Computed values

Compound  Space group  Case  Functional  Remark  Result
Nb2Cu  I4/mcm  -  MS-PBEl  -  DOS within ~0.4 eV of E_F 0.969 states/eV per atom
Y2AuPb  P21/m  -  r2SCAN  -  DOS within ~0.4 eV of E_F 0.714 states/eV per atom
V5Pt  Cmmm  -  r2SCAN  -  DOS within ~0.4 eV of E_F 0.814 states/eV per atom
Sc2Co3Ir3B4  P6/mmm  2 + 2 superlattice  mBEEF  -  DOS within ~0.4 eV of E_F 0.401 states/eV per atom
In4Sb  P-3m1  -  PBEsol  doubtful: differences from other cells or methods may come from unequal k-meshes, smearings or other settings  DOS within ~0.4 eV of E_F 0.453 states/eV per atom
MoWIrPt5  Cm  2 + 2 superlattice  LDA  -  DOS within ~0.4 eV of E_F 0.815 states/eV per atom
Ag2AuIn  P3m1  -  WC  -  DOS within ~0.4 eV of E_F 0.259 states/eV per atom
BaAgS2  Cmcm  -  r2SCAN+rVV10  -  DOS within ~0.4 eV of E_F 0.371 states/eV per atom
V4InGaC2  P-6m2  3 + 3 superlattice  PBEsol  -  DOS within ~0.4 eV of E_F 0.605 states/eV per atom
MgCdGe2P4  R3m  2 + 2 superlattice  AM05  -  DOS within ~0.4 eV of E_F 0.220 states/eV per atom
Ti4GeBCP  P-6m2  2 + 2 superlattice  v2-sregTM  -  DOS within ~0.4 eV of E_F 0.443 states/eV per atom
CoFe3PdNi  Pm  -  PBEsol  -  DOS within ~0.4 eV of E_F 0.950 states/eV per atom; spin polarisation near the Fermi level -38.14 %; maximum local spin moment 2.728 μ_B